Calculated properties

| Formula | Case | Theory | Remark | Segregation energy from substitutional solution in the CuAl2 bulk (negative when the solute is bound) [eV] |
|---|---|---|---|---|
| Ti substituting for Al at the metastable Σ5 (310)[001] symmetric tilt grain boundary in θ-CuAl2 | Al substitutional site, 1.2 Å off the boundary plane, 1 solute/0.91 nm² | r2SCAN | not checked against measurements | -0.55 |